Within PBEsol, NaPSe3 in C2/m (remark: without LO-TO splitting) is found to have a highest optical phonon frequency at Γ of 476 cm^-1.